1. amorphous In-Ga oxide (In:Ga = 1:5), O atom (neighbours Ga at 1.84 Å (which has 4 O), Ga at 1.85 Å (4 O), Ga at 1.97 Å (5 O); 2.57 Å from the defect) at an O vacancy holding one H (charge +1; as H on metal; the missing O was bonded to 3 Ga; nearest metals Ga at 2.0 Å, Ga at 2.1 Å, Ga at 2.2 Å, In at 3.5 Å and In at 3.7 Å): HSE06 ΔSCF on r²SCAN geometries (remark: not checked against measurements; a learned potential made the glass; without the cell's charged background, about 0.2 eV higher per unit of positive charge) O 1s core-level shift (CLS) from the mean O binding energy in the pristine film 0.60 eV
2. bare, unpassivated (001) surface of the C54 polymorph of TiSi2, surface Ti atom (bonded to 8 Si, and to N of the adsorbate; 0.1 Å above the adsorbate-free surface's top heavy atom) beside intact adsorbed W(NtBu)2(NMe2)2, coverage 0.64 × 10¹⁴ cm⁻²: RPBE ΔSCF on r²SCAN+rVV10 geometries (remark: its lab check passed, but had no case like this; the thin slab distorts; the surface is metastable, as it has a lower form; partly dissociated, with a bond stretched by over 18%; its calibration, in a metal, may not carry over; a bond of the surface opens) Ti 2p3/2 core-level binding energy (CLBE, Fermi-level reference, aligned to one measured peak) 454.05 eV
3. β-silicon nitride, vacancy–Ge defect pair (V_{N}–Ge_{Si}), charge +3, on the N site with 3 Si at 1.73 Å, atom: N with 1 Ge at 1.75 Å and 2 Si at 1.76 Å, 1.8 Å from the defect: PBEsol ΔSCF on r²SCAN geometries (remark: such values missed their lab check) N 1s BE shift referenced to the same crystallographic site in the pristine host 2.09 eV, N 1s binding energy minus its site-averaged value in the defect-free lattice 2.19 eV
4. gaseous ClNO2, name: nitryl chloride: binary-encounter-Bethe (BEB) theory on G0W0 levels//ωB97X-D3(BJ) (remark: not checked against measurements) total electron impact ionisation cross-section at 15 eV 0.539 Å², total electron impact ionisation cross-section at 20 eV 1.89 Å², total electron impact ionisation cross-section at 30 eV 4.26 Å², total electron impact ionisation cross-section at 50 eV 6.60 Å², total electron impact ionisation cross-section at 70 eV 7.36 Å², total electron impact ionisation cross-section at 100 eV 7.49 Å²
5. the gas-phase oxidative addition Pt(CH3)2(CO) + HBr → PtH(CH3)2Br(CO): ωB97X-D3(BJ) Hirshfeld atomic charge on platinum in reactant 1 0.26 e, Br–H bond length (reacting bond, second reactant) 1.42 angstrom, BO_Mayer(Br–H) of the reacting bond in reactant 2 0.99, Hirshfeld charge of the bromine atom in the second reactant -0.10 e
6. amorphous InGaZnO_x (In/Ga/Zn molar ratio 4/1/1), H atom (of a hydroxyl; nearest O at 1.019 and 1.58 Å; its O has Ga at 1.94 Å (which has 4 O), In at 2.20 Å (3 O), In at 2.32 Å (6 O)) at interstitial H (charge -1; as a hydroxyl; nearest metals Ga at 2.5 Å, Ga at 2.5 Å, In at 2.6 Å, In at 2.7 Å and In at 2.8 Å): HSE06 on r²SCAN geometries (remark: such values missed their lab check, which had only other elements; a learned potential made the glass; the structure isn't a minimum in HSE06; metals trap two of the electrons, and in HSE06 such forms are almost never as stable as charge +1) ²H quadrupole coupling constant C_Q 0.155 MHz, electric field gradient asymmetry parameter 0.06
7. wurtzite beryllium oxide, Be vacancy (V_{Be}), charge -2, atom: Be with 4 O at 1.55 to 1.69 Å, 2.6 Å from the defect: r²SCAN ΔSCF (remark: such values missed their lab check, which had only other elements; functionals differ on Be's initial-state shifts) Be 1s BE shift due to initial-state effects, relative to the perfect lattice -1.59 eV, final-state contribution to the Be 1s core-level shift relative to the perfect crystal 0.00 eV
8. aqueous cleavage of the Si-C bond of SiF3-C≡CH (a cluster model of a low-k film, as made or after a plasma) by water, pure water, 3 explicit water molecules added, via the associative pathway: r²SCAN-D4/SMD//B3LYP-D4 (remark: this method missed its lab check) Gibbs free energy of the reactant complex relative to the separated reactants at 25 °C 18.8 kJ mol⁻¹, free-energy difference at 25 °C (first intermediate, an adduct, minus separated reactants) -1.3 kJ mol⁻¹, second-intermediate free energy referenced to the free reactants (adduct, 25 °C) -6.7 kJ mol⁻¹, Gibbs energy of the third transition state relative to the separated reactants (Si-C breaks and 2 H transfers, 25 °C) 56.0 kJ/mol, Gibbs free energy of the product complex relative to the separated reactants at 25 °C -51.6 kJ mol⁻¹
9. 2H-stacked MoTe2 (P63/mmc) in which osmium substitutes for 4.17% of the molybdenum atoms (impurity density 5.4×10²⁰ cm⁻³), bulk, supercell with neutral dopants, fixed undoped r2SCAN+rVV10 lattice, Wyckoff site symmetry mm2, spin-orbit coupling omitted: HSE06 on r²SCAN+rVV10 geometries (remark: not checked against measurements) shift of the valence band maximum on doping, referenced to the host atomic cores -0.065 eV, Bloch character retained by the valence band edge 86 %, proportion of the VBM wavefunction residing on Os 2.6 %, doping-induced conduction band edge shift (aligned at the host cores) 0.002 eV, Bloch character retained by the conduction band edge 77 %, projection of the CBM state onto Os 4.9 %
10. C-site P complexed with H in the vicinity of the interface between SiO2 and basal-plane 4H-SiC, 4H-SiC(0001) Si-face/SiO2, interface no. 1, 3.8 Å on the semiconductor side: r²SCAN (remark: one site in one model; the passivant doesn't stay bonded at the defect; not checked against measurements) E_bind of H (isolated-atom reference, positive = stable against loss of the atom), same charge 0 with and without the atom 1.82 eV, energy gained on binding a free H atom with the Fermi level at the top of the 4H-SiC valence band 1.11 eV, H binding energy relative to the gas-phase atom (positive when bound, EF midway between the VBM and CBM of 4H-SiC) 0.47 eV, H binding energy Eb (free-atom reference, positive if bound, EF at the 4H-SiC CBM) 1.77 eV
11. AlH2(C5H7O2) on the Al-terminated NiAl(100) surface, acac: acetylacetonate: detailed balance with unit sticking on rev-vdW-DF2 (remark: this method missed its lab check on binding energies; a bond is so stretched that an adsorbate may be little more than its pieces) log10 of the desorption rate constant in s⁻¹ at 200 °C -19.0, log10 of the desorption rate constant in s⁻¹ at 300 °C -12.2, log10 of the desorption rate constant in s⁻¹ at 400 °C -7.5
12. amorphous gallium-zinc oxide (1:5 Ga:Zn), O atom (bonded to 1 Ga and 3 Zn; 2.62 Å from the defect) at interstitial H (charge -1; as a hydroxyl; nearest metals Zn at 2.3 Å, Zn at 2.4 Å, Zn at 2.5 Å, Ga at 2.5 Å and Zn at 2.7 Å): LAK on r²SCAN geometries (remark: such values missed their lab check; a learned potential made the glass; metals trap two of the electrons, and in HSE06 such forms are almost never as stable as charge +1; includes a lasting rearrangement of the glass) ¹⁷O quadrupolar coupling constant C_Q -3.04 MHz